DFT results

Q: What does DFT-LDA give for orthorhombic Ti4Pd3Pt intermetallic (Fmm2)?
A: The DOS within ~0.2 eV of E_F is 1.173 states/eV per atom.

Q: What does LAK give for V7Rh (I4/mmm) (-3% biaxial strain in the (001) plane) (remark: doubtful: the average over energy may be far from the value at the Fermi level itself, and can even change the other way)?
A: The DOS within ~0.2 eV of E_F is 0.814 states/eV per atom.

Task: estimate the vdW-DF3-opt2 result for tetragonal Zr2Co2Ag intermetallic (P4/mbm).
Answer: DOS within ~0.2 eV of E_F 0.935 states/eV per atom

Task: estimate the GGA-PBEsol result for orthorhombic PdPb4 intermetallic (Ccce) (on the lattice of PdSn4) (remark: doubtful).
Answer: DOS within ~0.2 eV of E_F 0.328 states/eV per atom

Q: What does DFT-LDA give for tetragonal scandium iron zinc germanide (Sc2FeZn4Ge2) (I4/mmm)?
A: The DOS within ~0.2 eV of E_F is 0.530 states/eV per atom, the spin polarisation near the Fermi level is -31.59 % and the max. atomic spin moment m_s is 1.977 μB.

Task: estimate the rMS-RPBEl result for orthorhombic LaMg5Ga2 intermetallic (Immm).
Answer: DOS within ~0.2 eV of E_F 0.390 states/eV per atom

Q: What does rMS-RPBEl give for tetragonal lutetium zirconium titanium germanide (LuZr4TiGe4) (P4/m)?
A: The DOS within ~0.2 eV of E_F is 0.927 states/eV per atom.

Q: What does DFT-LDA give for trigonal SrCd5Bi4 intermetallic (P-3m1) (+1% uniaxial strain along [11-20])?
A: The DOS within ~0.2 eV of E_F is 0.283 states/eV per atom.

Q: What does GGA-PBEsol give for tetragonal Co4Pt5Cd intermetallic (P4/mmm)?
A: The DOS within ~0.2 eV of E_F is 1.036 states/eV per atom, the spin polarisation near the Fermi level is -60.58 %, the max. atomic spin moment m_s is 1.874 μB, the orbital part of the moment on the most strongly magnetic element is 0.084 μB, the shear modulus (VRH average) is 98.23 GPa and the aggregate Young's modulus Y (VRH) is 257.8 GPa.

Task: estimate the rSCAN result for hexagonal calcium rhodium germanide (CaRh3Ge2) (P6/mmm) (-2% uniaxial strain along [0001]) (remark: doubtful: the k-mesh, or the interpolation on it, may be too coarse).
Answer: DOS within ~0.2 eV of E_F 0.295 states/eV per atom

Task: estimate the MVS result for monoclinic scandium gold silicide (Sc3Au2Si4) (C2/m).
Answer: DOS within ~0.2 eV of E_F 0.372 states/eV per atom

Q: What does GGA-PBEsol give for rhombohedral MgHf2Pt4Zn intermetallic (R-3m) (+2.4% uniaxial strain along [0001], other dimensions held)?
A: The DOS within ~0.2 eV of E_F is 0.501 states/eV per atom, the strain-induced change in total energy is 7.107 meV/atom and the uniaxial stress (+ tensile, − compressive) is 5.419 GPa.

Q: What does r²SCAN give for monoclinic Fe2PdMn6 intermetallic (C2/m) (+0.8% biaxial strain in the (001) plane) (remark: not the ground state; doubtful)?
A: The DOS within ~0.2 eV of E_F is 0.848 states/eV per atom, the spin polarisation near the Fermi level is -2.14 % and the max. atomic spin moment m_s is 3.139 μB.

Task: estimate the GGA-PBEsol result for orthorhombic Ta3Ru3AgAl intermetallic (Pmm2).
Answer: DOS within ~0.2 eV of E_F 0.728 states/eV per atom, shear modulus (VRH average) 79.47 GPa, aggregate Young's modulus Y (VRH) 213.3 GPa, Poisson's ratio from the Hill-averaged bulk and shear moduli 0.342, longitudinal sound speed in the polycrystalline material 5.018 km/s and shear sound speed (polycrystalline) 2.457 km/s

Task: estimate the DFT-LDA result for cubic ZrPt7 intermetallic (Fm-3m).
Answer: DOS within ~0.2 eV of E_F 1.032 states/eV per atom

Task: estimate the GGA-PBEsol result for Fe3RhPt2 (P3m1).
Answer: DOS within ~0.2 eV of E_F 1.380 states/eV per atom, spin polarisation near the Fermi level -14.58 % and max. atomic spin moment m_s 2.813 μB

Q: What does MS1 give for tetragonal YCr2Ga2 intermetallic (I4/mmm)?
A: The DOS within ~0.2 eV of E_F is 0.568 states/eV per atom and the max. atomic spin moment m_s is 3.141 μB.

Q: What does HSE give for rhombohedral scandium magnesium zinc nitride (Sc6MgZnN2) (R32) (remark: doubtful: the average over energy may be far from the value at the Fermi level itself, and can even change the other way)?
A: The DOS within ~0.2 eV of E_F is 0.212 states/eV per atom.

Q: What does PBEsol+SOC give for Fe3Mo (Pm-3n) (remark: doubtful)?
A: The DOS within ~0.2 eV of E_F is 0.556 states/eV per atom, the max. atomic spin moment m_s is 2.086 μB and the maximum on-site orbital magnetic moment (absolute value) is 0.064 μB.

Q: What does r²SCAN give for orthorhombic Ti3CrCN (Amm2)?
A: The DOS within ~0.2 eV of E_F is 0.404 states/eV per atom, the spin polarisation near the Fermi level is -11.17 % and the max. atomic spin moment m_s is 1.395 μB.

Q: What does r²SCAN give for trigonal scandium titanium nitride (Sc2Ti3N4) (P-3m1) (on the lattice of Sc2Zr3N4) (remark: doubtful)?
A: The DOS within ~0.2 eV of E_F is 0.490 states/eV per atom.

Task: estimate the AM05 result for tetragonal iron gallium germanide (Fe4Ga3Ge) (P4/mmm).
Answer: DOS within ~0.2 eV of E_F 1.036 states/eV per atom, spin polarisation near the Fermi level -43.26 % and max. atomic spin moment m_s 0.689 μB

Q: What does GGA-PBEsol give for orthorhombic In4Co intermetallic (Ibam) (on the lattice of Mg4Co) (remark: doubtful)?
A: The DOS within ~0.2 eV of E_F is 0.622 states/eV per atom, the spin polarisation near the Fermi level is -33.78 % and the max. atomic spin moment m_s is 0.421 μB.

Task: estimate the GGA-PBEsol result for rhombohedral Ti2CuAl2 intermetallic (R3m).
Answer: DOS within ~0.2 eV of E_F 0.799 states/eV per atom